Simulation summary

formula	case	method	remark	result
freestanding HfO2 membrane with (100) faces and 2 cation layers, derived from the polar oIII polymorph (Pca2_1)	polar axis: c, surface substitution: one O by 2 F, substitutions per face: 2, cell area: 25 Å²	LDA on r2SCAN+rVV10 geometries	not checked against measurements; rough, as the bare film leaves this phase	reaction energy ΔEr of the pristine film with HF, releasing H2O, per O replaced by 2 F (negative if favourable) -2.227 eV
unsupported 6-cation-layer ZrO2 (001) slab cleaved from the tetragonal P42/nmc phase	planes indexed using lattice constants 3.6, 3.6, 5.2 Å, after adsorption of 1 H2O on each face of the 26 Å² cell	HSE06 on r2SCAN+rVV10 geometries	the same calculation in r2SCAN+rVV10 missed its lab check; the film left that phase as it relaxed, and what it became depends on the search	binding energy per adsorbed H2O relative to the pristine film (negative for favorable binding) -1.660 eV
unsupported 8-cation-layer Hf0.5Zr0.5O2 (112) slab cleaved from the tetragonal P42/nmc phase	indexed with a = 3.6 Å, b = 3.6 Å, c = 5.2 Å, Hf and Zr on alternating planes, each surface with 1 added O in peroxide form per 37 Å²	LDA on r2SCAN+rVV10 geometries	not checked against measurements; rough, as the bare film leaves this phase	peroxide formation energy per added O, referenced to the clean slab and O2 (negative = exothermic) -0.351 eV